At the hybrid DFT (HSE06) level, Rh (space group P63/mmc, #194) ((0001) plane strained biaxially by -1%) shows a calculated band-gap energy of 0.0 eV. In the lab, unstrained Rh (phase not stated) shows a band gap of 0 eV (a metal, no gap).

According to hybrid DFT (HSE06), FePb2 (space group I4/mcm) has a calculated band-gap energy of 0.0 eV.

According to DFT (r2SCAN), YZrF6 (space group Fm-3m) (+0.5% uniaxial strain along [110]) has a calculated band-gap energy of 0.0 eV.

According to HISS, MgYGaO4 (space group Imma) has a calculated band-gap energy of 5.3 eV.

At the HISS level, BaAg2TiF8 (space group P2/m) shows a calculated band-gap energy of 4.5 eV.

According to hybrid DFT (HSE06), V4SnB2Se (space group P-6m2, #187) (with the lattice vectors of V4SnC2Se) has a calculated band-gap energy of 0.0 eV.

At the DFT (r2SCAN) level, PdIrGe2 (space group Pmc21, #26) shows a calculated band-gap energy of 0.0 eV.

According to DFT (r2SCAN), CuAgCdSnS4 (space group I-4, #82) has a calculated band-gap energy of 0.3 eV.

According to hybrid DFT (HSE06), Sn4SiGe5 (space group R3m) has a calculated band-gap energy of 0.0 eV.

At the HISS level, In2Al2As3Sb (space group R3m) (+1% uniaxial strain along [1-100]) shows a calculated band-gap energy of 0.6 eV.

At the hybrid DFT (HSE06) level, alpha-Mg2C3 ((001) plane strained biaxially by -3.6%) shows a calculated band-gap energy of 2.8 eV.

According to rVV10, TiPtS2Se2 (space group C2/m, #12) has a calculated band-gap energy of 0.0 eV.